DFT (PBEsol) run on CCrMn2 (Cmcm) finished: density of electronic states g(E) within roughly 0.2 eV on either side of the Fermi level = 1.003 states/eV per atom, shear modulus (VRH average) = 142.9 GPa, E_Hill = 374.1 GPa, ν (Hill average) = 0.309, longitudinal wave speed cL in a polycrystal = 8.017 km s⁻¹, shear sound speed (polycrystalline) = 4.215 km s⁻¹
mBEEF run on Ag2ScY3(1 0 1) surface (P4/mmm), 6.8 Å thick film finished: density of electronic states g(E) within roughly 0.2 eV on either side of the Fermi level = 1.212 states/eV per atom
DFT (PBEsol) run on GaRh6Sc5(0 0 1) surface (Immm), 20.0 Å thick film finished: density of electronic states g(E) within roughly 0.2 eV on either side of the Fermi level = 0.482 states/eV per atom
hybrid DFT (HSE06) run on ordered Hf0.6Ti0.4N(0 0 1) surface (I4/mmm), 11.0 Å thick film finished: density of electronic states g(E) within roughly 0.2 eV on either side of the Fermi level = 0.339 states/eV per atom
DFT-LDA run on IrV9 (C2/m) finished: density of electronic states g(E) within roughly 0.2 eV on either side of the Fermi level = 1.169 states/eV per atom
DFT (PBEsol) run on NiPTa(1 0 0) surface (Pnma), 12.1 Å thick film finished: density of electronic states g(E) within roughly 0.2 eV on either side of the Fermi level = 0.582 states/eV per atom
rev-vdW-DF2 run on Ta4WMo, (110) film, about 9 Å thick finished: density of electronic states g(E) within roughly 0.2 eV on either side of the Fermi level = 0.882 states/eV per atom
DFT (PBEsol) run on MgScZr2(1 1 0) surface (Pmm2), 5.1 Å thick film finished: density of electronic states g(E) within roughly 0.2 eV on either side of the Fermi level = 1.252 states/eV per atom
DFT (r2SCAN) run on Al3Ga2PtSc3(10-10) surface (P-62m), 5.8 Å thick film finished: density of electronic states g(E) within roughly 0.2 eV on either side of the Fermi level = 1.117 states/eV per atom
DFT (r2SCAN) run on AuInLa3Mg2Pt2(0 1 0) surface (Amm2), 13.2 Å thick film finished: density of electronic states g(E) within roughly 0.2 eV on either side of the Fermi level = 0.773 states/eV per atom
DFT (r2SCAN) run on BLa2Pd6(0001) surface (R-3m), 20.5 Å thick film finished: density of electronic states g(E) within roughly 0.2 eV on either side of the Fermi level = 0.325 states/eV per atom
DFT (r2SCAN) run on Sr2Ir, (110) film, about 8 Å thick finished: density of electronic states g(E) within roughly 0.2 eV on either side of the Fermi level = 0.778 states/eV per atom
hybrid DFT (HSE06) run on AsTe3Y4(1 0 0) surface (I4/mmm), 12.0 Å thick film finished: density of electronic states g(E) within roughly 0.2 eV on either side of the Fermi level = 0.440 states/eV per atom
r2SCAN+rVV10 run on Al3CoNi3 (Imm2) finished: density of electronic states g(E) within roughly 0.2 eV on either side of the Fermi level = 0.605 states/eV per atom, near-EF spin polarization = -24.68 %, maximum local spin moment = 1.629 μ_B
v2-sregTM run on GaSeZr (P4/nmm) finished: density of electronic states g(E) within roughly 0.2 eV on either side of the Fermi level = 0.496 states/eV per atom
DFT (r2SCAN) run on AgPt4, (101)-cut slab, ~10 Å thick ({531} of the parent cubic lattice), outermost Pt replaced by Ni finished: density of electronic states g(E) within roughly 0.2 eV on either side of the Fermi level = 0.865 states/eV per atom, near-EF spin polarization = -5.56 %, maximum local spin moment = 1.128 μ_B
DFT (r2SCAN) run on L12 Cu3Pt(3 1 1) surface, 5.5 Å thick film finished: density of electronic states g(E) within roughly 0.2 eV on either side of the Fermi level = 0.349 states/eV per atom
HISS run on MgAu6Zn5 (Immm), (001) surface, 19.7 Å film finished: density of electronic states g(E) within roughly 0.2 eV on either side of the Fermi level = 0.229 states/eV per atom
DFT (r2SCAN) run on CaY3(11-20) surface (P-6m2), 3.6 Å thick film (remark: doubtful: the cells may differ in a second way, such as a distortion that only some of them made, so their differences needn't come from the stated change) finished: density of electronic states g(E) within roughly 0.2 eV on either side of the Fermi level = 2.291 states/eV per atom
hybrid DFT (HSE06) run on HfSi2Ti2(1 0 1) surface (P4/mbm), 6.0 Å thick film finished: density of electronic states g(E) within roughly 0.2 eV on either side of the Fermi level = 0.412 states/eV per atom
DFT (r2SCAN) run on Pd2Pt8Rh(1 0 0) surface (C2/m), 20.3 Å thick film finished: density of electronic states g(E) within roughly 0.2 eV on either side of the Fermi level = 1.708 states/eV per atom
DFT-LDA run on SSbSc2(11-20) surface (R3m), 7.4 Å thick film finished: density of electronic states g(E) within roughly 0.2 eV on either side of the Fermi level = 0.498 states/eV per atom
DFT (r2SCAN) run on Al6Cu3Ir(11-20) surface (P3m1), 8.3 Å thick film finished: density of electronic states g(E) within roughly 0.2 eV on either side of the Fermi level = 0.253 states/eV per atom
DFT (r2SCAN) run on Pd3Ti4V(1 1 0) surface (P4/mmm), 8.1 Å thick film (remark: doubtful: the average over energy may be far from the value at the Fermi level itself, and can even change the other way) finished: density of electronic states g(E) within roughly 0.2 eV on either side of the Fermi level = 1.215 states/eV per atom
DFT (PBEsol) run on CaRu4Sn6(0 0 1) surface (I-42m), 9.8 Å thick film finished: density of electronic states g(E) within roughly 0.2 eV on either side of the Fermi level = 0.799 states/eV per atom
DFT (r2SCAN) run on Hf3MnN (Cmcm) finished: density of electronic states g(E) within roughly 0.2 eV on either side of the Fermi level = 0.756 states/eV per atom
hybrid DFT (HSE06) run on Cu3Ni(11-20) surface (P-6m2), 5.0 Å thick film (remark: doubtful: the cells may be in different spin or electronic states, so their differences needn't come from the stated change) finished: density of electronic states g(E) within roughly 0.2 eV on either side of the Fermi level = 0.324 states/eV per atom, near-EF spin polarization = 8.77 %, maximum local spin moment = 1.054 μ_B
DFT (r2SCAN) run on MnPd4Ti3 (P4/mmm) finished: density of electronic states g(E) within roughly 0.2 eV on either side of the Fermi level = 0.580 states/eV per atom, shear modulus (VRH average) = 52.67 GPa, E_Hill = 143.6 GPa, elastic stiffness constant C11 = 225.5 GPa, elastic stiffness constant C12 = 163.1 GPa, elastic stiffness constant C13 = 149.5 GPa
DFT (PBEsol) run on AlV8(1 1 0) surface (I4/mmm), 18.9 Å thick film finished: density of electronic states g(E) within roughly 0.2 eV on either side of the Fermi level = 1.477 states/eV per atom
DFT (r2SCAN) run on Co2Fe3Mn2(1 1 0) surface (C2/m), 7.6 Å thick film finished: density of electronic states g(E) within roughly 0.2 eV on either side of the Fermi level = 0.696 states/eV per atom, near-EF spin polarization = -56.82 %, maximum local spin moment = 3.925 μ_B
vdW-DF-C09 run on Pt2RuSc3, (10-10)-cut slab, ~12 Å thick ({211} of the parent cubic lattice), outermost Pt replaced by Ir (remark: doubtful) finished: density of electronic states g(E) within roughly 0.2 eV on either side of the Fermi level = 0.603 states/eV per atom
DFT (PBEsol) run on Au4LaMgZn2 (R-3m) finished: density of electronic states g(E) within roughly 0.2 eV on either side of the Fermi level = 0.426 states/eV per atom, shear modulus (VRH average) = 28.86 GPa, E_Hill = 78.62 GPa, elastic stiffness constant C11 = 154.3 GPa, elastic stiffness constant C12 = 80.66 GPa, elastic stiffness constant C13 = 69.90 GPa